First-principles data

rhombohedral TiVCN(11-20) surface in R3m, 5.8 Å thin film by DFT-LDA => density of states within about 0.2 eV of the Fermi level 0.570 states/eV per atom
monoclinic ReCrO6 in P2_1/m by rev-vdW-DF2 => formation energy -1.6 eV/atom
orthorhombic AuPd3Sr2Ge4 in C222 by r2SCAN meta-GGA => density of states within about 0.4 eV of the Fermi level 0.471 states/eV per atom, energy of mixing from SrPd2Ge2 and SrAu2Ge2 in the I4/mmm structure -0.837 meV/atom
LaLuRh6B4 in P6/mmm by DFT (PBE) => density of states within about 0.4 eV of the Fermi level 0.381 states/eV per atom
orthorhombic ordered Ge0.5Si0.5O2(010) surface in Cmmm, 6.1 Å thin film by DFT (PBEsol) => ionization potential 8.0 eV
tetragonal ZnIn2Te4 (zinc indium telluride) in I-42m by r2SCAN meta-GGA => volume 34 Å³/atom
orthorhombic W3NbS8 in Pmm2, arsenic-on-sulfur substitution (site 3 of 4), substitution level 1/16 by SCAN (remark: doubtful) => density of states within about 0.4 eV of the Fermi level 0.332 states/eV per atom
trigonal ordered Hg0.5Zn0.5S in P3m1 by PET-MAD-S 1.6 (machine-learned potential) (remark: without LO-TO splitting) => highest zone-center phonon 323 cm-1